According to LDA, ScInN2 [C2/m] (+1% biaxial strain in the (001) plane, other dimensions held) (remark: doubtful) has a directionally averaged hole effective mass (harmonic mean) of 0.589 m_0.
According to rVV10, WMo3O12 [Pm] (+1.5% biaxial strain in the (001) plane) has a directionally averaged hole effective mass (harmonic mean) of 1.881 m_0, a strain energy of 4.077 meV atom⁻¹ and a half-trace of the in-plane stress tensor (compression negative) of 3.255 GPa.
At the r2SCAN+rVV10 level, Ba3HfTi2O9 [P4mm] (-2% uniaxial strain along [001]) shows a directionally averaged hole effective mass (harmonic mean) of 1.273 m_0, a strain energy of 5.134 meV atom⁻¹ and a uniaxial stress (+ tensile, − compressive) of -6.397 GPa.
According to PBE+D3(BJ), MgCdZn2O4 [#156] (+0.75% biaxial strain parallel to (0001)) has a directionally averaged hole effective mass (harmonic mean) of 0.604 m_0.
At the PBEsol level, KLiTa2O6 [#5] (+2% biaxial strain parallel to (010)) (remark: doubtful) shows a directionally averaged hole effective mass (harmonic mean) of 1.624 m_0.
At the vdW-DF-cx level, ordered Hf0.75Zr0.25S2 [#115] (lattice fixed to that of Hf3TiS8) shows a directionally averaged hole effective mass (harmonic mean) of 0.348 m_0.
At the PBE level, ordered In0.5Ga0.5P [#156] shows a directionally averaged hole effective mass (harmonic mean) of 0.158 m_0.
At the TPSS level, SrHfO2 [R3m] (remark: doubtful) shows a directionally averaged hole effective mass (harmonic mean) of 1.481 m_0.
According to vdW-DF2, LiScF4 [R-3m] (+4.5% shear strain between [0001] and [1-100]) has a directionally averaged hole effective mass (harmonic mean) of 2.422 m_0, a strain energy of 2.981 meV atom⁻¹ and a shear stress component of 1.845 GPa.
At the r2SCAN level, ordered Hf0.75Zr0.25O2 [#115] (+2% biaxial strain parallel to (100), zero out-of-plane strain) (remark: doubtful) shows a directionally averaged hole effective mass (harmonic mean) of 1.317 m_0 and a strain energy of 10.17 meV atom⁻¹.
According to rev-vdW-DF2, PbAl2ZrO6 [#155] has a directionally averaged hole effective mass (harmonic mean) of 1.391 m_0.
According to LDA, ordered Hf0.5Zr0.5O2 [#7] (+2% biaxial strain parallel to (100), zero out-of-plane strain) has a directionally averaged hole effective mass (harmonic mean) of 2.886 m_0 and a half-trace of the in-plane stress tensor (compression negative) of 9.661 GPa.
According to MS2, ScPb2NbO6 [#38] (-1.5% biaxial strain parallel to (001)) has a directionally averaged hole effective mass (harmonic mean) of 0.554 m_0, a strain energy of 5.478 meV atom⁻¹ and a half-trace of the in-plane stress tensor (compression negative) of -4.015 GPa.
At the LDA level, ordered Sc0.5Ga0.5N [#115] (uniaxial strain ε = +1.5% along [100]) shows a directionally averaged hole effective mass (harmonic mean) of 1.242 m_0, a strain energy of 1.621 meV atom⁻¹ and a uniaxial stress (+ tensile, − compressive) of 2.720 GPa.
According to r2SCAN+SOC, alpha-plumbous oxide [#129] has a directionally averaged hole effective mass (harmonic mean) of 2.759 m_0.
At the PBEsol level, TiSiO4 [P21/c] (on the lattice of SnSiO4) shows a directionally averaged hole effective mass (harmonic mean) of 1.830 m_0.
According to PBEsol, ScGaAl2N4 [#8] (uniaxial strain ε = -3% along [010]) has a directionally averaged hole effective mass (harmonic mean) of 1.159 m_0, a strain energy of 8.751 meV atom⁻¹ and a uniaxial stress (+ tensile, − compressive) of -8.091 GPa.
According to PBEsol, SnWO5 [#6] (remark: doubtful) has a directionally averaged hole effective mass (harmonic mean) of 2.086 m_0.
At the PBE+D3+SOC level, Mg2PBr [P3m1] (remark: doubtful) shows a directionally averaged hole effective mass (harmonic mean) of 0.469 m_0.
According to r2SCAN+D3(BJ), K2NaAsCl6 [Fm-3m] (at 1 GPa) has a directionally averaged hole effective mass (harmonic mean) of 2.145 m_0.
According to PBEsol, Cs2Tl2Br3Cl3 [#42] has a directionally averaged hole effective mass (harmonic mean) of 0.491 m_0.
At the r2SCAN+D3(BJ) level, high quartz (silicon(IV) oxide) (uniaxial strain ε = -0.75% along [1-100]) (remark: doubtful) shows a directionally averaged hole effective mass (harmonic mean) of 2.704 m_0.
According to r2SCAN, Mg2SnSiO6 [#146] (remark: doubtful) has a directionally averaged hole effective mass (harmonic mean) of 2.042 m_0.
According to PBE, ordered Sn0.125Si0.875 [#121] has a directionally averaged hole effective mass (harmonic mean) of 0.199 m_0, an isotropic shear modulus μ (Hill approximation) of 54.74 GPa, an E_Hill of 133.5 GPa, an elastic modulus C11 of 134.9 GPa and an elastic modulus C12 of 51.26 GPa.
According to RPBE, Ga4Al2P5As [#8] (-1% biaxial strain parallel to (001)) has a directionally averaged hole effective mass (harmonic mean) of 0.287 m_0, a strain energy of 2.049 meV atom⁻¹ and a half-trace of the in-plane stress tensor (compression negative) of -1.455 GPa.
At the r2SCAN level, germanium carbide [#194] (remark: doubtful) shows a directionally averaged hole effective mass (harmonic mean) of 0.461 m_0.
At the PBE level, ordered Ba0.5Ca0.5F2 [#123] (remark: doubtful) shows a directionally averaged hole effective mass (harmonic mean) of 2.688 m_0.
At the vdW-DF-cx level, ZrSiC2 [#186] shows a directionally averaged hole effective mass (harmonic mean) of 0.731 m_0.
According to PBE, Bi2FeAlO6 [R3] (-0.75% biaxial strain in the (0001) plane) (remark: doubtful) has a directionally averaged hole effective mass (harmonic mean) of 3.637 m_0.
At the LDA level, Bi3AsO7 [#2] (+0.5% biaxial strain parallel to (001)) shows a directionally averaged hole effective mass (harmonic mean) of 1.847 m_0.
According to PBE+D3(BJ), beta-BiI [C2/m] (+1.5% uniaxial strain along [100], other dimensions held) has a directionally averaged hole effective mass (harmonic mean) of 0.677 m_0, a strain energy of 0.609 meV atom⁻¹ and a uniaxial stress (+ tensile, − compressive) of 0.333 GPa.
At the LDA level, ScSbTe3 [#5] (remark: doubtful: the gap is so narrow that the bands may be inverted) shows a directionally averaged hole effective mass (harmonic mean) of 0.614 m_0.